Formula, Symmetry, Case, Theory, Remark, Result
YbSe2, P4/nmm, "(001) surface, ending in Se over Yb", r2SCAN, -, outward shift δz of outer Se atoms with respect to mid-slab 0.10 Å
Sr3Sc2O6, I4/mmm, "O vacancy, site 8g at 0 0.5 0.08", r2SCAN with HSE06 band edges, further charges may be stable, "spectral width of the emission at room temperature (h⁺ capture, initial q = +1) 0.67 eV"
CuInGeSe4 (001), No. 82, "top layer half a layer of Ge, then 2 Se, from the bulk band edges", HSE06, -, VBM depth below vacuum 5.80 eV
La7GdO12, I212121, "(111) surface, ending in 3 O over 3 O and 3 O, from the bulk band edges", HSE06, -, conduction band minimum below the vacuum level 1.05 eV
Mg4P6N12S (211), No. 217, "top layer half a layer of N, then 2 P, from the bulk band edges", HSE06, -, VBM depth below vacuum 7.92 eV
FeCoGe4, Cmmm, "(111) surface, ending in 2 Ge over FeCo", r2SCAN, -, E_vac − EF 4.30 eV
monoclinic ZrO2, -, hydrogen interstitial next to an oxygen-site vacancy (H_i–V_O), PBE0, the atom fills the vacancy, Eb for V_O[0] + H_i[1+] → (V_O–H_i)[1+] (energy cost of separating the pair) 2.68 eV; Eb for V_O[1+] + H_i[1-] → (V_O–H_i)[0] (energy cost of separating the pair) 1.77 eV
BaMo4O8(PO4)2, No. 121, iron dopant on a molybdenum site (Fe_Mo), r2SCAN with HSE06 band edges, further charges may be stable, "zero-phonon line (ZPL) for electron capture at q = 0 2.01 eV; relaxation energy for electron capture in charge state 0 0.97 eV; ⟨ħω⟩ (e⁻ capture, initial q = 0) 66 meV; Huang–Rhys factor (lower bound) for electron capture in the 0 charge state 14.5; configuration-coordinate crossing-point barrier for electron capture by the 0 charge state 0.28 eV; luminescence peak if a centre of charge 0 captures an electron radiatively 1.04 eV"
Ba2MgGe2O7, No. 113, hydrogen interstitial (H_i), HSE06, -, (1-/1+) charge transition level above the VBM 4.03 eV; (1-/1+) charge transition level below the CBM 1.49 eV
Ca5Ga6O14, Cmc21, "Ga vacancy, site 8b at 0.24 0.1 0.27", HSE06, -, (2+/3+) charge transition level above the VBM 0.36 eV; (2+/3+) charge transition level below the CBM 4.55 eV; (1+/2+) charge transition level above the VBM 1.20 eV; (1+/2+) charge transition level below the CBM 3.71 eV; (0/1+) charge transition level above the VBM 1.63 eV; (0/1+) charge transition level below the CBM 3.28 eV
Cu2HgSiSe3S, No. 8, excess electron self-trapped as a small polaron, r2SCAN, no self-trapped carrier was found, trapping energy E_trap 0.00 eV
CdGaON, Pca21, S on N's site, HSE06, -, (0/1+) charge transition level above the VBM 1.63 eV; (0/1+) charge transition level below the CBM 0.02 eV
Ca(CuxAu1−x)2Si2 (x = 0.75), No. 139, statistically disordered mixed crystal, r2SCAN, -, formation energy per atom -0.45 eV atom⁻¹
Cu2ZnSnSe2S2, Fmm2, "(010) surface, ending in Se over 2 Cu, from the bulk band edges", HSE06, -, VBM depth below vacuum 6.03 eV
Ag2MgSiSe3S, No. 8, nickel dopant on a magnesium site (Ni_Mg), r2SCAN with HSE06 band edges, -, "ZPL energy for hole capture by the -1 charge state 1.24 eV; relaxation energy E_rel (hole capture, initial charge -1) 0.20 eV; average phonon energy ⟨ħω⟩ for hole trapping at a defect of charge -1 29 meV; lower bound on the HR factor for hole capture at charge -1 6.8; classical NMP hole-capture barrier (initial charge state -1) 1.40 eV; free-to-bound emission peak (radiative hole capture, initial q = -1) 1.04 eV"
θ-Al2O3, -, aluminum-site vacancy (V_Al), PBE0, v_Al(-3) may not be converged, (3-/2-) charge transition level above the VBM 2.80 eV